We ran MACE-MPA-0 (machine-learned potential) on antiperovskite Sr3NSb [Pm-3m] and found that its lowest optical phonon at the zone centre (negative if imaginary) is 62.32 cm⁻¹. We ran GGA-PBEsol on P$_3$Sb [Pm] (remark: doubtful) and found that its mean Fermi velocity is 4.744 10⁵ m/s. When ordered InP$_{0.6}$As$_{0.4}$ [R3m] (+1.5% uniaxial deformation along [0001]) is calculated with SevenNet-0 (machine-learned potential), the energy relative to the unstrained cell is 1.294 meV/atom and the uniaxial stress, positive in tension is 1.008 GPa. When HFeSe2 [P-1] is calculated with GGA-PBE, the calculated band gap is 0.0 eV. We ran r²SCAN on ordered Ge$_{0.5}$Si$_{0.5}$O$_2$ [P2$_1$/c] and found that its calculated band gap is 3.1 eV. When ordered Ge$_{1.5}$Si$_{1.5}$N$_4$ [Pm] ([100]–[010] shear strain: +3%) is calculated with GGA-PBEsol, the mean electron effective mass is 0.37 m_e. We ran DFT-LDA on Si$_3$C [P$\bar{3}$m1] (cell parameters taken from Ge$_3$C) and found that its density of states within about 0.2 eV of the Fermi level is 0.266 states/eV per atom. We ran MACE-MPA-0 (machine-learned potential) on InGa$_2$AlS$_6$ [R3] and found that its elastic constant C44 is 16.35 GPa, its Poisson's ratio (Hill average) is 0.375, its longitudinal speed of sound in a polycrystal is 5.260 km/s, its transverse speed of sound in a polycrystal is 2.350 km/s and its elastic Debye temperature is 293.8 K.